A 2D sheet of Bi2MnTe4 was studied in rSCAN, where its VBM depth below vacuum equals 4.99 eV.
A 2D sheet of S6Sn2Zr was studied in GGA-PBEsol, where its VBM depth below vacuum equals 6.79 eV.
Within DFT-LDA, a 2D sheet of SSb2Te2 (-0.75% biaxial strain in its plane) (remark: doubtful) is found to have a VBM depth below vacuum of 4.95 eV.
Within GGA-PBE, a 2D sheet of tungsten disulfide (+1% biaxial strain in its plane) is found to have a VBM depth below vacuum of 5.63 eV.